Simulation summary

Crystal  System  Theory  Remark  Thermochemical reaction threshold ΔE(0 K) [eV]
gas-phase dissociative ionization e⁻ + GaMe(AsH3) → GaMe + AsH3⁺ + 2 e⁻  -  PBE0-D3(BJ)//ωB97X-D3(BJ)  not checked against measurements  9.83
gas-phase dissociative electron attachment e⁻ + AlCl3(PMe3) → AlCl3⁻ + PMe3  -  PBE0-D3(BJ)//ωB97X-D3(BJ)  not checked against measurements  0.26
electron-impact dissociative attachment of TaClBr gas forming TaBr and Cl⁻  -  ωB97M-V//ωB97X-D3(BJ)  not checked against measurements; includes a large, rough spin-orbit shift; a ground state's spin is unsure  1.37
dissociative electron capture by gaseous GeF3(NH2) to form the GeF3⁻ anion and neutral NH2  -  r2SCAN-D4//ωB97X-D3(BJ)  not checked against measurements  -0.01
e + Ge(NH2)2 → NH2 + Ge(NH2)+ + 2e (dissociative ionization, gas phase)  -  B2GP-PLYP-D3(BJ)//ωB97X-D3(BJ)  not checked against measurements  10.39
gas-phase dissociative electron attachment e⁻ + SiF2(NEt2) → SiF(NEt2) + F⁻  -  CCSD(T)//ωB97X-D3(BJ)  not checked against measurements  1.13
gas-phase ion-pair formation e⁻ + SnMe3(NEt2) → SnMe3⁻ + NEt2⁺ (rearranged) + e⁻  -  r2SCAN-D4//ωB97X-D3(BJ)  not checked against measurements  6.13
Cl-atom loss on electron ionization of gaseous CrOCl4 (products: CrOCl3⁺ + Cl + 2 e⁻)  -  B2GP-PLYP-D3(BJ)//ωB97X-D3(BJ)  not checked against measurements; the double hybrid and the other functionals disagree  8.70
electron-impact dissociative attachment of GeFCl gas forming GeCl and F⁻  -  r2SCAN-D4//ωB97X-D3(BJ)  not checked against measurements  2.16
gas-phase DEA pathway from Rh(CO)3(NO) to the fragment anion NO⁻ and its neutral counterpart Rh(CO)3  -  r2SCAN-D4//ωB97X-D3(BJ)  not checked against measurements; the double hybrid and the other functionals disagree  1.64
the gas-phase dissociative ionization e⁻ + AlCl2(NMe3) → AlCl2⁺ + NMe3 + 2 e⁻  -  B2GP-PLYP-D3(BJ)//ωB97X-D3(BJ)  not checked against measurements  9.25
gas-phase ion-pair formation e⁻ + PMe2(NCO) → PMe2⁺ + NCO⁻ + e⁻  -  ωB97M-V//ωB97X-D3(BJ)  not checked against measurements  8.19
e + VH → V+ + H- + e (ion-pair production, gas phase)  -  r2SCAN-D4//ωB97X-D3(BJ)  not checked against measurements  8.76
gas-phase DEA reaction MoClBr4 + e⁻ → MoClBr3⁻ + Br  -  ωB97M-V//ωB97X-D3(BJ)  not checked against measurements; unsure, as CCSD(T) disagrees  -2.06
gas-phase dissociative ionization e⁻ + tBuSH → CH3C(CH2)(CH3)SH + H⁺ + 2 e⁻  parent molecule: tert-butanethiol  r2SCAN-D4//ωB97X-D3(BJ)  not checked against measurements  17.63
gas-phase dissociative electron attachment e⁻ + InMe2F → InMeF + CH3⁻  -  CCSD(T)//ωB97X-D3(BJ)  not checked against measurements  2.62
the gas-phase dissociative ionization e⁻ + SnCl(NH2) → SnCl⁺ + NH2 + 2 e⁻  -  B2GP-PLYP-D3(BJ)//ωB97X-D3(BJ)  not checked against measurements  10.38
the gas-phase dissociative ionization e⁻ + AlMeCl2 → AlMeCl + Cl⁺ + 2 e⁻  -  ωB97M-V//ωB97X-D3(BJ)  not checked against measurements  18.16
gas-phase dissociative ionization e⁻ + Al(CH2tBu)Cl2 → AlCl2⁺ + CH2tBu + 2 e⁻  -  B2GP-PLYP-D3(BJ)//ωB97X-D3(BJ)  not checked against measurements  11.20
electron-impact dissociative attachment of C2H5 gas forming CH3CH and H⁻  parent molecule: ethyl radical  ωB97M-V//ωB97X-D3(BJ)  not checked against measurements; a ground state's spin is unsure  3.83
the gas-phase dissociative ionization e⁻ + Si(vinyl)Cl2 → Si(vinyl)Cl⁺ + Cl + 2 e⁻  -  CCSD(T)//ωB97X-D3(BJ)  not checked against measurements  11.76
the gas-phase dissociative ionization e⁻ + SnH2Et2 → SnHEt2⁺ + H + 2 e⁻  -  CCSD(T)//ωB97X-D3(BJ)  not checked against measurements  9.79
the gas-phase ion-pair formation e⁻ + NiCl → Ni⁺ + Cl⁻ + e⁻  -  CCSD(T)//ωB97X-D3(BJ)  not checked against measurements  7.86
electron-impact ion-pair formation from gas-phase ReO2Cl2 giving ReO2Cl⁺ and Cl⁻  -  B2GP-PLYP-D3(BJ)//ωB97X-D3(BJ)  not checked against measurements  9.44
gas-phase dissociative ionization e⁻ + Si(NMe2)(OMe)3 → Si(OMe)3 + NMe2⁺ + 2 e⁻  -  r2SCAN-D4//ωB97X-D3(BJ)  not checked against measurements; a ground state's spin is unsure; the ion is taken intact, though it has a lower isomer  12.61
the gas-phase dissociative electron attachment e⁻ + Si(NMe2)(OMe)3 → Si(NMe2)(OMe)2 + OCH3⁻  -  B2GP-PLYP-D3(BJ)//ωB97X-D3(BJ)  not checked against measurements  3.74
gas-phase dissociative electron attachment e⁻ + AlH3(NMe3) → AlH2(NMe3) + H⁻  -  r2SCAN-D4//ωB97X-D3(BJ)  not checked against measurements  2.90
the gas-phase dissociative electron attachment e⁻ + Sn(vinyl) → Sn + C2H3⁻  -  r2SCAN-D4//ωB97X-D3(BJ)  not checked against measurements; an atom's spin-orbit lowering may be too small  2.04
fragmentation of vapor-phase SnCl3(OAc) on electron capture into a structurally rearranged SnCl2(OAc)⁻ ion and a neutral chlorine atom  -  B2GP-PLYP-D3(BJ)//ωB97X-D3(BJ)  not checked against measurements  -0.41
gas-phase dissociative electron attachment e⁻ + Rh(MeCp)(C2H4) → Rh(C2H4) + MeCp⁻  -  ωB97M-V//ωB97X-D3(BJ)  not checked against measurements  1.53
electron-impact dissociative attachment of CFBr2I gas forming CFBrI and Br⁻  -  ωB97M-V//ωB97X-D3(BJ)  not checked against measurements  -0.78
gas-phase dissociative ionization e⁻ + GeMe2Cl → GeMeCl⁺ + CH3 + 2 e⁻  -  ωB97M-V//ωB97X-D3(BJ)  not checked against measurements  10.44